Simulation summary

- B diffusion along the Σ3 (110) twist grain boundary in bcc W: DFT-r2SCAN (remark: this method missed its lab check) energy of the substitutional B above the most stable state of B there 1.51 eV, energy of the interstitial B above the most stable state of B there 0.00 eV
- B diffusion along the coincidence interface of Cu(111) with bcc Ta(110), 14:10 surface unit cells, twist angle 10.2°, in-plane strain in Ta of 3.1% and -2.7%: DFT-PBEsol (remark: the same calculation in r2SCAN missed its lab check; an idealized interface) energy of the substitutional B above the most stable state of B there 0.66 eV, energy of the interstitial B above the most stable state of B there 0.00 eV